{"formula": "non-crystalline SiO2", "case": "reaction Si-O + HBr → Si-Br + H-O of one molecule with one Si-O bond, at one Si–O–Si linkage of 143°, 1.62 Å breaking bond selected for a low-energy final state, target Si bonded to 4 O, leaving O to 2 Si", "xc": "rev-vdW-DF2 on r2SCAN+rVV10 geometries", "remark": "barely checked against measurements; a learned potential made the glass; probably about 0.2 eV too low, to judge by coupled cluster on molecules", "saddle-point energy (isolated molecule + pristine glass taken as zero) [eV]": 1.12, "E_TS − E(lowest state of the molecule beside the bond) [eV]": 1.37}